C4H10NO5Re (Pca21, No. 29), at 0.5 GPa | r2SCAN+D3(BJ) | calculated band-gap energy: 4.19 eV
SrIrNi (Imma, No. 74), -0.8% uniaxial strain along [100] | HSE12s+SOC | calculated band-gap energy: 0.00 eV
HfZrNbSb (I4/mmm, No. 139) | HSE06 | calculated band-gap energy: 0.00 eV
Fe2ZnSn4 (R-3m, No. 166) | HISS (remark: not the ground state) | calculated band-gap energy: 0.00 eV
CuGa2PS2 (I-4m2) | PBEsol | calculated band-gap energy: 0.44 eV
C12H12S4 (P21/c, No. 14), at 1 GPa | r2SCANh | calculated band-gap energy: 2.12 eV
Sr3MoO6 (C2/m, No. 12), -2.25% uniaxial strain along [010], other dimensions held | evGW0@r2SCAN | calculated band-gap energy: 4.24 eV
TiMo3 (Immm, No. 71) | HSE03 | calculated band-gap energy: 0.00 eV
C2H8MgN2O4Se2 (P21/c), at 8 GPa | r2SCAN50 | calculated band-gap energy: 7.11 eV
ScIrCoGe (F-43m, No. 216) | SCAN | calculated band-gap energy: 0.00 eV
ordered Mg0.5Zn0.5LaIn (Cmme, No. 67) | r2SCAN+SOC | calculated band-gap energy: 0.00 eV
ordered VSe1.5Te0.5 (R3m, No. 160), on the lattice of Mo2Se3Te | PBEsol+DMFT | calculated band-gap energy: 0.00 eV
Ta2Ag3 (I4/mmm, No. 139) | r2SCAN | calculated band-gap energy: 0.00 eV
YGaB2O6 (R-3, No. 148) | HSE06 | calculated band-gap energy: 6.97 eV
LaFCl2 (P63/mmc), +0.8% biaxial strain in the (0001) plane | LDA | calculated band-gap energy: 4.03 eV
CaF2 (Fm-3m) | HSE06 | calculated band-gap energy: 9.35 eV; vs lab value: band gap 12.6 eV
TaCu (P4/mmm, No. 123) | LAK | calculated band-gap energy: 0.00 eV
MgIn7La4Pt2Li2 (P1, No. 1), -0.5% biaxial strain in the (001) plane | r2SCAN | calculated band-gap energy: 0.00 eV
La10Ag8ZnCu (I4/mmm, No. 139) | AM05 | calculated band-gap energy: 0.00 eV
KTlO (C2/m, No. 12), +0.8% uniaxial strain along [100] | HSE06 | calculated band-gap energy: 1.85 eV
CaAl2Te4 (I422, No. 97) | HSE06 | calculated band-gap energy: 2.07 eV
La3Y2LuO9 (P3m1, No. 156) | HSE06 | calculated band-gap energy: 5.03 eV
Rb4BeAsP (R3m) | HSE06 | calculated band-gap energy: 1.44 eV
YNi2 (Fd-3m, No. 227) | WC | calculated band-gap energy: 0.00 eV